1. La<sub>3</sub>Pt<sub>2</sub>Ga<sub>9</sub> (space group Immm): r2SCAN meta-GGA ΔE<sub>f</sub> -0.77 eV atom⁻¹
2. BaCaCuSi3 (space group Fmmm): r2SCAN meta-GGA number of 5p electrons per barium atom in filled states 6.0, normalized first moment of the occupied Ba 5p projected density of states about E<sub>F</sub> -13.47 eV, number of 3d electrons per copper atom in filled states 9.8, normalized first moment of the occupied Cu 3d projected density of states about E<sub>F</sub> -3.37 eV, number of 3p electrons per silicon atom in filled states 3.5, normalized first moment of the occupied Si 3p projected density of states about E<sub>F</sub> -2.92 eV
3. RbSrSbS<sub>4</sub> (space group P2<sub>1</sub>/m): r2SCAN+rVV10 shifted to the HSE06 gap refractive index at 589 nm at 33° to the c axis 2.14, n (E ∥ b, λ = 589 nm) 2.19, RI at 589 nm (vibration direction 15° from a) 2.20
4. CaZnOS (space group P63mc): r2SCAN meta-GGA in-plane (ab) hole effective mass 0.77 m0, effective hole mass along the crystallographic c axis 2.7 m0